formula, symmetry, system, method, remark, mean outward shift of the defect site's first shell of neighbours [Å], largest shift of a host atom [Å]
MgTiFe4, F-43m, "neutral Fe vacancy, 24-atom cell", DFT-r2SCAN, doubtful, -0.046, 0.077